Computed values

CrPd2Au in P4/mmm, #123, Ni-on-Cr substitution, 1 of 8 replaced | PBEsol (remark: doubtful) | ΔE_sub 0.37 eV
Pb3SnSSe3 in Pmm2, #25, As-on-Se substitution (site 2 of 3), 1 of 12 replaced | r2SCAN (remark: doubtful: the cells may differ in a second way, such as a distortion that only some of them made, so their differences needn't come from the stated change) | ΔE_sub 1.17 eV
Y2BiO2 in I4/mmm, #139, Re-on-Y substitution, 1 of 10 replaced | PET-OMat-S (machine-learned potential) | ΔE_sub 8.31 eV
beta-InSe in P63/mmc, Mo substituting for Se, 1 in 16 | BEEF-vdW | ΔE_sub 5.35 eV
Ba4O3 in P-43m, #215, Sr-on-Ba substitution, 1 of 16 replaced | PET-OMat-S (machine-learned potential) | ΔE_sub -0.17 eV
V6IrNi in Pm-3, #200, Mn-on-Ir substitution, 1 of 4 replaced | HSE06 | ΔE_sub 3.32 eV
Mg6ZnAl in P-6m2, Ge substituting for Al, 1 in 6 | r²SCAN+SOC (remark: doubtful: it includes the strain energy of another functional's geometry) | ΔE_sub -0.31 eV
ScSbSeTe2, As-on-Se substitution in a sheet, 1 of 4 replaced | PET-OMAD-S (machine-learned potential) | ΔE_sub 1.49 eV
Ta2Al in I4_1/amd, #141, W-on-Ta substitution (next to 6 Al and 6 Ta), 1 of 16 replaced | rev-vdW-DF2 (remark: doubtful: it includes the strain energy of another functional's geometry) | ΔE_sub 0.66 eV
In2S2Se in C2/c, Hg substituting for In, 1 in 12 | MACE-MPA-0 (machine-learned potential) | ΔE_sub 1.48 eV
NaPt3O4 in Pm-3n, #223, Sn-on-Pt substitution, 1 of 12 replaced | PBEsol | ΔE_sub -1.93 eV
Ti6Ir7Al16 in Fm-3m, #225, Au-on-Ir substitution (site 1 of 2), 1 of 7 replaced | mBEEF (remark: doubtful: it includes the strain energy of another functional's geometry) | ΔE_sub 0.65 eV